r2SCAN run on cubic Zr12In2BiSb (Fm-3) finished: a-axis length = 11.31 angstrom, density = 7.590 g/cc, mean NN distance = 2.892 angstrom